Computed values

With r2SCAN+U, we obtain for EuAmZrTiO6 (space group F-43m) a mean Bader atomic volume of europium of 17.8 Å3, a mean Bader atomic volume of americium of 19.8 Å3, a mean Bader atomic volume of zirconium of 9.5 Å3, a mean Bader atomic volume of titanium of 6.7 Å3 and a mean Bader atomic volume of oxygen of 12.7 Å3.
Calculations on Na3Cu(NO3)(P2O7)·3H2O (space group P2_1/m) with r²SCAN yield a splitting between the top valence band and the next same-spin band of 0.02 eV.
Calculations on Rb2Zn2Te2S (space group C2/m) with r2SCAN+rVV10 yield a distance between the nearest zinc and sulfur atoms of 2.27 angstrom, a distance between the nearest zinc and tellurium atoms of 2.70 angstrom and a distance between the nearest rubidium and sulfur atoms of 3.22 angstrom.
Calculations on Li2CaSiS4 (space group I-42m) with r2SCAN + SOC yield a valence-band spin-splitting energy of 0.00 meV and a conduction-band spin splitting of 0.00 meV.
With r²SCAN, we obtain for Ba2RhIr3Sb4 (space group P-4m2) a DOS at EF with SOC of 0.51 per eV per atom.
Calculations on NbCo5Ga4 (space group P4/mmm) with r²SCAN yield a Ga 4p electron count per atom (filled states) of 2.4 and a gallium 4p band centre (filled states only, Fermi level at zero) of -4.49 eV.
Calculations on Sc5RuIr4 (space group P4/mmm) with r²SCAN yield a D(EF) of 0.20 per eV per atom.
Calculations on LaAgMgFeO6 (space group Pc) with r2SCAN+U yield a distance between the nearest iron and oxygen atoms of 1.81 angstrom, a distance between the nearest silver and oxygen atoms of 1.97 angstrom, a distance between the nearest magnesium and oxygen atoms of 2.07 angstrom and a distance between the nearest lanthanum and oxygen atoms of 2.32 angstrom.
With r²SCAN, we obtain for CuCrSnSe4 (space group Imma) a largest local spin moment inside an integration sphere of 2.92 μB and an energy change from the most favourable altermagnetic order to the most favourable competing order of -28 meV per magnetic atom.
With r2SCAN+rVV10, we obtain for Bi2InSe4 (space group R-3m) a Vzz(Bi) of -5.71 ×10²¹ V/m², a ηQ(Bi) of 0.00, a magnitude of the Bi quadrupole coupling constant of 58.3 MHz, a highest Bi NQR frequency of 9.71 MHz, a Vzz(In) of 0.59 ×10²¹ V/m² and a ηQ(In) of 0.00.
With r2SCAN+rVV10, we obtain for HgCd5Br12 (space group C2/m) a cell volume per atom of 29 Å3/atom.
Calculations on TiIrP (space group P2_1/m) with r²SCAN yield a DOS at EF with SOC of 0.35 per eV per atom and an E_coh with spin-orbit coupling of 5.90 eV/atom.